First-principles data

HSE06 run on K2HSBr (space group P21/m) finished: calculated maximum bandgap in the neighbourhood of the Fermi energy = 4.550 eV, calculated electronic gap between occupied and empty levels = 4.550 eV